Simulation summary

Q: What does r2SCAN meta-GGA give for HfTaGe4 (space group C2/m)?
A: The mean distance from the Ta site to its 10 nearest neighbours is 2.792 Å.

Task: estimate the HSE06 hybrid DFT result for O8SrTiV2 (space group No. 164) (at the lattice parameters of SrHfV2O8).
Answer: calculated band gap 3.76 eV